Simulation summary

With HSE, we obtain for I$_{Se}$ (next to 1 Sb and 2 Y) in monoclinic K$_2$YSbSe$_4$ (space group P2/m) (1 of 16 replaced) (remark: doubtful: the cells may differ in a second way, such as a distortion that only some of them made, so their differences needn't come from the stated change) a calculated widest gap in the density of states around E$_F$ of 1.854 eV. With PET-OMat-S (machine-learned potential), we obtain for orthorhombic Sc$_4$Sb$_3$Te (space group Cmmm) a bulk modulus B of 65 GPa. Calculations on As$_{Si}$ in tetragonal YAu$_2$Si$_2$ (space group I4/mmm) (1 of 10 replaced) with GGA-PBEsol yield a substitutional energy of 0.60 eV. With LDA, we obtain for Pb$_{Al}$ in L21 TiCo$_2$Al (1 of 8 replaced) an electronic DOS in a window of about ±0.4 eV centered on the Fermi energy of 0.730 states/eV per atom, a spin polarization near the Fermi level of 16.92 %, a net spin magnetization integrated over the cell of 7.298 Bohr magnetons and a maximum atom-resolved spin moment of 0.577 Bohr magnetons. Calculations on the (10-11) rhombohedral IrRh$_4$ surface (space group R-3m) (slab thickness = 4.6 Å) with HSE yield an E$_{vac}$ − E$_F$ of 5.20 eV. With HSE, we obtain for Va$_{Ru}^{×}$ (site 5 of 5) in monoclinic Ru$_5$Rh (space group C2/m) (36-atom cell, Rh-rich growth conditions) (remark: doubtful: it includes the strain energy of another functional's geometry) a formation energy E$_f$ of 3.33 eV. Calculations on Cd$_{Ta}$ in M-YTaO$_4$ (space group C2/c) (1 of 4 replaced) with LDA yield a net spin magnetization integrated over the cell of 2.997 Bohr magnetons and a maximum atom-resolved spin moment of 0.406 Bohr magnetons. With rVV10, we obtain for trigonal Mg$_2$Al$_2$Se$_3$Te$_2$ (space group P-3m1) a shear modulus (VRH average) of 18.69 GPa, a Young's modulus (Voigt–Reuss–Hill average) of 47.55 GPa, an elastic stiffness c11 of 76.72 GPa, an elastic stiffness c12 of 27.55 GPa and an elastic stiffness c13 of 14.14 GPa. Calculations on Mo$_{V}$ in L12 VRh$_3$ (1 of 8 replaced) with HSE yield an electronic DOS in a window of about ±0.4 eV centered on the Fermi energy of 0.429 states/eV per atom. With HSE, we obtain for orthorhombic Ga$_4$AlSb$_5$ (space group F222) an electronic DOS in a window of about ±0.4 eV centered on the Fermi energy of 0.341 states/eV per atom. Calculations on Ge$_{Si}$ (next to 3 Fe) in monoclinic Zr$_3$FeSi$_3$ (space group C2/m) (1 of 18 replaced) with HSEsol yield an electronic DOS in a window of about ±0.4 eV centered on the Fermi energy of 0.315 states/eV per atom. Calculations on Ga substituting for Sn (next to 1 C) in Sn3Si5C2Ge6 (space group P1) (1 in 6) with GGA-PBEsol yield a unit-cell edge length a of 3.809 Å, a b lattice parameter of 6.688 Å, a unit-cell edge length c of 12.70 Å, a mean distance between the dopant and the closest atom of 2.031 Å and a ΔV$_{atom}$/V$_{atom}$ of -1.896 %.